First-principles data

RPBE//r2SCAN+rVV10 predicts that the etch step (*Si)GeCl3 + H2O(g) → *SiH + GeCl3(OH)(g) (H2O breaking the last Ge-Si back bond) on (111) surface of silicon with every outermost atom terminated by a single hydrogen atom (1.15 nm² surface cell) (remark: not checked against measurements) has an adsorption energy before reaction (negative if bound) of 0.02 eV, a reaction energy (from the separated reactants to the separated products) of 0.02 eV, a reaction energy (from the separated reactants to the adsorbed products, before desorption) of 0.16 eV and a desorption energy of the gaseous product of -0.14 eV.

r2SCAN+rVV10 gives the reaction O-HfCl3* + H2 → O-HfHCl2* + HCl (co-reactant's ligand exchange; following O-H* + HfCl4 → O-HfCl3* + HCl; the grafted Hf is bonded to one O and one OH of the surface) on α-cristobalite SiO2(101) terminated by 4.9 non-geminal single silanol groups per nm² (1.63 nm² surface cell) (remark: not checked against measurements) an adsorption energy before reaction (negative if bound) of -0.07 eV, a reaction energy (from the separated reactants to the separated products) of 1.98 eV, a reaction energy (from the separated reactants to the adsorbed products, before desorption) of 1.54 eV and a desorption energy of the gaseous product of 0.44 eV.